DFT results

bare W(110), reaction Hf(MeCp)2Me(OMe) → C14H19HfO* + H* (by C-H scission; Hf(MeCp)2Me(OMe) = methoxo(methyl)bis(methylcyclopentadienyl)hafnium) at a full inhibitor layer of trimethoxy(propyl)silane (bound by Si(nPr)(OMe)3 → SiC5H13O2* + CH2O* + ½ H2; 2.0 per nm²), 1.48 nm² cell by rev-vdW-DF2//r²SCAN+rVV10 (remark: not checked against measurements; the reference layer relaxed to a lower form) => transition-state energy (relative to the separated reactants) 1.06 eV, activation barrier (from the adsorbed state) 2.08 eV, shift of the transition-state energy by the inhibitor (inhibited less uninhibited surface, each at its best site) 3.46 eV
amorphous Ta2O5 with 4.7 OH per nm², reaction [C6H5N]H* + HfCl4 → [C6H5N]HfCl3* + HCl at a full inhibitor layer of aniline (bound by aniline + OH* → C6H6N* + H2O; 3.9 per nm²), 1.27 nm² cell by ωB97M-V//r²SCAN+rVV10 (remark: not checked against measurements; one patch of a glass that a learned potential made; the slab has a lower form) => transition-state energy (relative to the separated reactants) 1.20 eV, activation barrier (from the adsorbed state) 1.87 eV, reaction energy (from the separated reactants to the adsorbed products) 0.98 eV, reaction energy (from the separated reactants to the separated products) 1.02 eV
amorphous Al2O3 with 7.2 OH/nm², reaction Ru(tmm)(CO)3 → Ru(tmm)(CO)2* + CO (Ru(tmm)(CO)3 = tricarbonyl(trimethylenemethane)ruthenium) at a full inhibitor layer of acetylacetone (enol) (bound by Hacac + OH* → C5H7O2* + H2O; 3.6 per nm²), less one molecule per cell,, 1.11 nm² cell by rev-vdW-DF2//r²SCAN+rVV10 (remark: not checked against measurements; an unconfirmed saddle; one patch of a glass that a learned potential made; the slab has a lower form) => transition-state energy (relative to the separated reactants) 1.92 eV, activation barrier (from the adsorbed state) 2.29 eV, shift of the transition-state energy by the inhibitor (inhibited less uninhibited surface, each at its best site) 1.05 eV
Ru (0001), bare, reaction Ru(EtCp)2 → C14H17Ru* + H* (by C-H scission; Ru(EtCp)2 = bis(ethylcyclopentadienyl)ruthenium) at a full inhibitor layer of CF3COOH (bound by CF3COOH → C2O2F3* + ½ H2; 6.3 per nm²), less one molecule per cell,, 1.57 nm² cell by optB88-vdW//r²SCAN+rVV10 (remark: not checked against measurements; the inhibitors move aside, over an unknown barrier) => transition-state energy (relative to the separated reactants) 1.10 eV, activation barrier (from the adsorbed state) 2.29 eV, shift of the transition-state energy by the inhibitor (inhibited less uninhibited surface, each at its best site) 2.77 eV, reaction energy (from the separated reactants to the adsorbed products) 0.45 eV
clean TiN(100) surface, reaction [C5H4N]* + Ru(PhEt)(Et-chd) → [C5H4N]Ru(PhEt)* + Et-chd (Ru(PhEt)(Et-chd) = (1-ethyl-1,4-cyclohexadiene)(ethylbenzene)ruthenium) at a full inhibitor layer of pyridine (bound by pyridine → C5H4N* + ½ H2; 4.5 per nm²), 1.78 nm² cell by optB88-vdW//r²SCAN+rVV10 (remark: not checked against measurements; from a constrained structure, not a true saddle) => transition-state energy (relative to the separated reactants) 5.35 eV
amorphous SiO2 with 4.1 OH/nm², reaction O-[C2H6ClSi]* + MoCl5 → O-MoCl4* + [C2H6ClSi]Cl at a full inhibitor layer of dichlorodimethylsilane (bound by SiMe2Cl2 + H* → SiC2H6Cl* + HCl; 2.8 per nm²), 1.45 nm² cell by r²SCAN+rVV10 (remark: not checked against measurements; an unconfirmed saddle; one patch of a glass that a learned potential made; the slab has a lower form) => transition-state energy (relative to the separated reactants) 2.06 eV, activation barrier (from the adsorbed state) 2.57 eV
a-MoO3 with 4.1 OH/nm² (Mo native oxide model), reaction Ru(tmm)(CO)3 → Ru(tmm)(CO)2* + CO (Ru(tmm)(CO)3 = tricarbonyl(trimethylenemethane)ruthenium) at a full inhibitor layer of (dimethylamino)trimethylsilane (bound by SiMe3(NMe2) + H* → SiC3H9* + C2H7N; 2.7 per nm²), 1.46 nm² cell by optB88-vdW//r²SCAN+rVV10 (remark: not checked against measurements; one patch of a glass that a learned potential made) => transition-state energy (relative to the separated reactants) 1.28 eV, activation barrier (from the adsorbed state) 1.97 eV, shift of the transition-state energy by the inhibitor (inhibited less uninhibited surface, each at its best site) 0.38 eV, reaction energy (from the separated reactants to the adsorbed products) 1.02 eV, reaction energy (from the separated reactants to the separated products) 1.29 eV
amorphous-phase InGaZnO4, reaction In-O + H2O → In-OH + H-O of one molecule with one In-O bond, lowest found in a search over such bonds by rev-vdW-DF2 on r²SCAN+rVV10 geometries (remark: barely checked against measurements; a learned potential made the glass; probably about 0.2 eV too low, to judge by coupled cluster on molecules; the search is unsure in glasses with a metal; the molecule may have easier ways to react; the attacked bond doesn't fully break) => transition-state energy (relative to the free gas and the empty glass) 0.09 eV
hydroxylated m-ZrO2(-111) with 4.5 bridging OH/nm², reaction O-H* + HfCp(OMe)3 → O-Hf(C5H5)(OMe)2* + MeOH (HfCp(OMe)3 = (cyclopentadienyl)trimethoxohafnium), 1.33 nm² cell by optB88-vdW//r²SCAN+rVV10 (remark: r2SCAN+rVV10 missed its lab check on barriers; a lower path may exist) => transition-state energy (relative to the separated reactants) -2.25 eV
Cu (111), bare, reaction [C2H5O]* + Hf(OtBu)4 → OtBu* + [C2H5O]Hf(OtBu)3 (Hf(OtBu)4 = tetrakis(tert-butoxo)hafnium) at a full inhibitor layer of ethanol (bound by EtOH → C2H5O* + ½ H2; 4.7 per nm²), less one molecule per cell,, 1.48 nm² cell by optB88-vdW//r²SCAN+rVV10 (remark: not checked against measurements; from a constrained structure, not a true saddle) => transition-state energy (relative to the separated reactants) -0.10 eV, activation barrier (from the adsorbed state) 1.15 eV
clean (2×1)-reconstructed Si0.75Ge0.25(001) under −1.0% epitaxial strain, matched to Si, reaction PH3(g) → PH2* + H* (dissociative adsorption) at the two atoms of one dimer (bare Ge and bare Ge), 2.36 nm² cell by rev-vdW-DF2//r²SCAN+rVV10 (remark: r2SCAN+rVV10 missed its lab check on barriers; one random arrangement of the alloy) => transition-state energy (relative to the separated reactants) 0.03 eV, reverse barrier 1.31 eV
amorphous Al2SiO5, reaction Al-O + H2O → Al-OH + H-O of one molecule with one Al-O bond, at one 1.7 Å bond picked for a low transition state and for a low product, with the attacked Al bonded to 4 O, and the leaving O to 2 Al at an angle of 126° to the bond by r²SCAN on r²SCAN+rVV10 geometries (remark: barely checked against measurements; a learned potential made the glass; other bonds change too; probably about 0.2 eV too low, to judge by coupled cluster on molecules; the search is unsure in glasses with a metal; the attacked bond doesn't fully break) => transition-state energy (relative to the free gas and the empty glass) -0.94 eV
amorphous Si3N4 with 4.3 NH2 and 4.3 NH per 100 Å² of surface, reaction N-H* + Hf(NMe2)4 → N-Hf(NMe2)3* + HNMe2 (Hf(NMe2)4 = tetrakis(dimethylamido)hafnium) at a full inhibitor layer of butanoic acid (bound by nPrCOOH + NH2* → C4H7O2* + NH3; 4.3 per nm²), less one molecule per cell,, 1.16 nm² cell by rev-vdW-DF2//r²SCAN+rVV10 (remark: not checked against measurements; an unconfirmed saddle; its edge-sharing tetrahedra may be unusually reactive; one patch of a glass that a learned potential made; the slab has a lower form) => transition-state energy (relative to the separated reactants) 1.55 eV, activation barrier (from the adsorbed state) 2.21 eV, shift of the transition-state energy by the inhibitor (inhibited less uninhibited surface, each at its best site) 2.18 eV
amorphous TiO2 with 4.1 OH/nm², reaction O-[C3H9Si]* + Ru(EtCp)2 → O-Ru(EtCp)* + [C3H9Si]EtCp (Ru(EtCp)2 = bis(ethylcyclopentadienyl)ruthenium) at a full inhibitor layer of (dimethylamino)trimethylsilane (bound by SiMe3(NMe2) + H* → SiC3H9* + C2H7N; 3.4 per nm²), less one molecule per cell,, 1.46 nm² cell by r²SCAN+rVV10 (remark: not checked against measurements; one patch of a glass that a learned potential made) => transition-state energy (relative to the separated reactants) 3.11 eV, activation barrier (from the adsorbed state) 4.07 eV, reaction energy (from the separated reactants to the adsorbed products) 2.22 eV, reaction energy (from the separated reactants to the separated products) 2.66 eV
Mo (110), bare, reaction Mo(NMe2)4 → C8H23MoN4* + H* (by C-H scission; Mo(NMe2)4 = tetrakis(dimethylamido)molybdenum), 1.12 nm² cell by r²SCAN+rVV10 (remark: this method missed its lab check on barriers; other bonds change too) => transition-state energy (relative to the separated reactants) -3.94 eV
Pt (111), bare, reaction Ru(tmm)(CO)3 → C7H5O3Ru* + H* (by C-H scission; Ru(tmm)(CO)3 = tricarbonyl(trimethylenemethane)ruthenium), 1.07 nm² cell by RPBE//r²SCAN+rVV10 (remark: r2SCAN+rVV10 missed its lab check on barriers; its electronic state is in doubt) => transition-state energy (relative to the separated reactants) 0.12 eV